Computed values

According to RPBE ΔSCF on r2SCAN+rVV10 geometries, a C atom (bonded to 3 F and C; C-F 1.34 to 1.35 Å, C-C 1.51 Å) of intact adsorbed hexafluoroacetylacetone (enol) on bare W(110) (coverage 0.88 per nm²) (remark: not checked against measurements) has a core-level C 1s binding-energy shift (relative to C bonded to 3 F and C in gaseous Hhfac, 1.32, 1.34, 1.35 and 1.54 Å from its heavy neighbours, after adding the adsorbate-free surface's work function) of -2.47 eV.